Simulation summary

## NdTbCu2O2Te2 in P4mm
DFT-r2SCAN results
conduction-band effective mass parallel to the ab plane: 2.6 m_0
c-axis electron effective mass: 0.60 m_0

## C15H19NO4S in #4
r2SCAN+rVV10 results
b-axis electron effective mass: 4.6 m_0
electron m* at 2° relative to the c axis: 15 m_0

## NaMgMn2O4 in #2
r2SCAN+U results
electron mass 11° off the [101] direction: 1.5 m_0
electron effective mass at 7° from the b axis: 4.2 m_0
electron effective mass at 30° from the a axis: 47 m_0

## TlFeI3 in #62
r2SCAN+U+rVV10 results
b-axis electron effective mass: 2.2 m_0
me*[100]: 5.0 m_0
c-axis electron effective mass: 8.4 m_0